wurtzite aluminum phosphide [No. 186], (112̄0) surface plane, 15.4 Å film; revTPSS; E_vac − E_VBM 5.7 eV
Hg3S2Se [P3m1], (11-20) surface, 4.2 Å film; HSE; E_vac − E_VBM 6.0 eV
HfSn₄S₉Se, nanosheet; N12-SX; E_vac − E_VBM 6.8 eV
trigonal MgSc₂SnO₆ [No. 164], (101̄0) surface plane, 8.7 Å film; HSE; E_vac − E_VBM 6.3 eV
monoclinic LiMgCl₂Br [No. 11], (010) surface plane, 9.4 Å film; r2SCAN+D3(BJ); E_vac − E_VBM 7.3 eV
KGeF₃, (100) surface slab, about 14 Å thick (on the ordered crystal's own axes), with Rb for the outermost K; HISS; E_vac − E_VBM 5.9 eV
trigonal Mg₂CdZnO₄ [No. 156], (112̄0) surface plane, 5.0 Å film; GGA-PBEsol; E_vac − E_VBM 5.6 eV
Y6NiBr10 [P-1], (001) surface, 8.3 Å film; r²SCAN; E_vac − E_VBM 4.1 eV
orthorhombic Rb₅ClI₄ [No. 71], (001) surface plane, 12.7 Å film; WC; E_vac − E_VBM 4.5 eV
PbSbO₂I, (110) surface slab, about 11 Å thick (on the ordered crystal's own axes), with Br for the outermost I; r²SCAN; E_vac − E_VBM 6.1 eV
germanium ditelluride, (001) surface slab, about 12 Å thick, with Se for the outermost Te; DFT-LDA; E_vac − E_VBM 5.3 eV
orthorhombic CaH₂F₄ [No. 70], (010) surface plane, 10.1 Å film; HSE; E_vac − E_VBM 10.3 eV